DFT results

At the PW6B95-D3(BJ)//ωB97X-D3(BJ) level, the homogeneous gas reaction in which MoO2Cl2 and Si2H6 swap ligands to yield MoH(O)2Cl and SiH3SiH2Cl (remark: not checked against measurements) shows a heat of reaction ΔH at 298 K of 44.8 kJ/mol. At the PW6B95-D3(BJ)//ωB97X-D3(BJ) (ωB97X-V for some structures) level, the gas-phase ligand exchange Ru(Me-amd)2(CO)2 + Si2H6 → RuH(Me-amd)(CO)2 + CH3NC(CH3)N(CH3)SiH2SiH3 (Me-amd: N,N'-dimethylacetamidinate) (remark: not checked against measurements) shows a heat of reaction ΔH at 298 K of 7.5 kJ/mol. According to r²SCAN+rVV10//PBE0-D3(BJ), the gas-phase reaction Cu(iPr-amd) → Cu(CH3) + CH3CH(CH3)NC(CH3)NCHCH3 (iPr-amd: N,N'-diisopropylacetamidinate) (remark: not checked against measurements) has a ΔH_rxn at 298 K of 129.0 kJ/mol. According to ωB97M-V//PBE0-D3(BJ), the gas-phase reaction Rh(EtCp)(CO)2 → Rh(CO)2 + EtCp (remark: not checked against measurements; unsure, as CCSD(T) disagrees) has a ΔH_rxn at 298 K of 363.6 kJ/mol. At the ωB97M-V//PBE0-D3(BJ) level, the gas-phase reaction Zr(NiPr2)4 → Zr(NHiPr)(NiPr2)3 + propene (remark: not checked against measurements) shows a heat of reaction at 298 K (ΔH, negative if exothermic) of 32.4 kJ/mol, a Gibbs free energy of reaction at 298 K and 1 bar of -31 kJ/mol, a Gibbs free energy of reaction at 500 K and 1 bar of -73 kJ/mol and a Gibbs free energy of reaction at 700 K and 1 bar of -114 kJ/mol. At the ωB97M-V//PBE0-D3(BJ) level, the gas-phase reaction Sb(NEt2)3 + H2O → Sb(NEt2)2(OH) + HNEt2 (remark: not checked against measurements) shows a heat of reaction at 298 K (ΔH, negative if exothermic) of -29.1 kJ/mol, a Gibbs free energy of reaction at 298 K and 1 bar of -41 kJ/mol, a Gibbs free energy of reaction at 500 K and 1 bar of -52 kJ/mol and a Gibbs free energy of reaction at 700 K and 1 bar of -62 kJ/mol. At the PW6B95-D3(BJ)//ωB97X-D3(BJ) level, the gas-phase reaction Hf(CH3)2Cp2 + Si(OH)(OSiH3)3 → Hf(CH3)Cp2(OH) + Si(CH3)(OSiH3)3 (second reactant: a molecular model of a lone silanol; surface modeled: silica) (remark: not checked against measurements) shows a heat of reaction ΔH at 298 K of -54.9 kJ/mol. According to ωB97M-V//PBE0-D3(BJ), the gas-phase reaction GeCl3(NEt2) → GeHCl3 + EtN=CHMe (remark: not checked against measurements) has a heat of reaction at 298 K (ΔH, negative if exothermic) of 96.5 kJ/mol, a Gibbs free energy of reaction at 298 K and 1 bar of 44 kJ/mol, a Gibbs free energy of reaction at 500 K and 1 bar of 5 kJ/mol and a Gibbs free energy of reaction at 700 K and 1 bar of -34 kJ/mol. At the r²SCAN-D4//PBE0-D3(BJ) level, the gas-phase reaction SiH3Cl + NH3 → SiH3(NH2) + HCl shows a heat of reaction at 298 K (ΔH, negative if exothermic) of 45.9 kJ/mol. According to ωB97M(2)//PBE0-D3(BJ), the gas-phase reaction Y(vinyl)3 → YH(vinyl)2 + C2H2 (remark: not checked against measurements) has a heat of reaction at 298 K (ΔH, negative if exothermic) of 191.1 kJ/mol. At the r²SCAN-D4//ωB97X-D3(BJ) level, the gas-phase silylation CuCl + Si2Cl6 → Cu(SiCl3) + SiCl4 (remark: not checked against measurements) shows a heat of reaction ΔH at 298 K of -49.7 kJ/mol. At the PW6B95-D3(BJ)//ωB97X-D3(BJ) level, the gas-phase addition MoO2I2 + NH3 → Mo(NH2O)(OH)I2 (remark: not checked against measurements) shows a heat of reaction ΔH at 298 K of 175.9 kJ/mol. According to CCSD(T)//PBE0-D3(BJ), the gas-phase reaction Pb(NEt2)2 → PbH(NEt2) + EtN=CHMe (remark: not checked against measurements) has a heat of reaction at 298 K (ΔH, negative if exothermic) of 82.8 kJ/mol. According to PW6B95-D3(BJ)//ωB97X-D3(BJ), the gas-phase abstraction Ir(acac)(CO)2 + Cl → Ir(CH3C(O)CHC(CH2)O)(CO)2 + HCl (acac: acetylacetonate) (remark: the same calculation in ωB97M-V missed its lab check on transition metals' reaction enthalpies) has a heat of reaction ΔH at 298 K of -42.2 kJ/mol. According to r²SCAN-D4//PBE0-D3(BJ), the gas-phase reaction Al(CH3CH(CH2)CH3)2Br → AlH(CH3CH(CH2)CH3)Br + CH3C(CH2)CH3 (remark: the same calculation in ωB97M-V missed its lab check) has a ΔH_rxn at 298 K of 111.2 kJ/mol. At the r²SCAN-D4//PBE0-D3(BJ) level, the gas-phase reaction cyclo[C(CH3)(SiCl3)CHCHCHCH] → cyclo[C(CH2)CHCHCHCH] + SiHCl3 (remark: not checked against measurements) shows a ΔH_rxn at 298 K of 131.2 kJ/mol.